titanium dioxide (space group P3₂21), ε_biax = +1.5% in the (0001) plane
functional: GFN1-xTB (tight binding)
strain-induced change in total energy: 1.409 meV per atom
average of the two in-plane principal stresses (tension taken as positive): 0.888 GPa